[HSE06] AlN, S-for-N substitution next to a Mg-for-Al substitution (S_N–Mg_Al), charge +1, spin 1/2, about Cs symmetry, nucleus: S with 3 Al at 2.19 to 2.22 Å and 1 Mg at 2.35 Å, part of the defect, 3.16 Å from the atom with the most spin (remark: the isotropic part lacks core polarization): ³³S hfcc a_iso = 9.53 MHz, ³³S anisotropic hf interaction constant b (A_parallel = a_iso + 2b) = 6.23 MHz
[PBEsol on HSE06 geometries] zinc-blende Si0.5Ge0.5, S-for-Si substitution (S_Si), an ordered alloy, charge +1, spin 1/2, about Td symmetry, nucleus: S with 4 Ge at 2.51 Å, part of the defect, 2.51 Å from the atom with the most spin (remark: the isotropic part lacks core polarization): ³³S hfcc a_iso = 319 MHz, ³³S anisotropic hf interaction constant b (A_parallel = a_iso + 2b) = 0.00 MHz
[r²SCAN on HSE06 geometries] α-quartz SiO2 in P3221, C on Si's site next to S on O's site, charge +1, spin 1/2, about C1 symmetry, nucleus: S with 1 Si at 2.09 Å, part of the defect and with the most spin (remark: the isotropic part lacks core polarization): ³³S hfcc a_iso = 37.7 MHz, ³³S anisotropic hf interaction constant b (A_parallel = a_iso + 2b) = 81.5 MHz
[PBEsol on HSE06 geometries] Si, F at an interstitial site next to a substitutional S impurity (F_i–S_Si), charge 0, spin 1/2, about Cs symmetry, nucleus: S with 3 Si at 2.31 Å and 1 F at 2.47 Å, part of the defect, 2.31 Å from the atom with the most spin (remark: probably depends on the cell's size; sensitive to the k-mesh; the isotropic part lacks core polarization): ³³S hfcc a_iso = 78.9 MHz, ³³S anisotropic hf interaction constant b (A_parallel = a_iso + 2b) = 2.72 MHz
[r²SCAN on HSE06 geometries] cubic C in Fd-3m, substitutional S impurity next to a substitutional Be impurity (S_C–Be_C), charge -1, spin 1/2, about Cs symmetry, nucleus: S with 3 C at 1.70 to 1.78 Å and 1 Be at 1.76 Å, part of the defect and with the most spin (remark: the isotropic part lacks core polarization): ³³S hfcc a_iso = 23.3 MHz, ³³S anisotropic hf interaction constant b (A_parallel = a_iso + 2b) = 23.7 MHz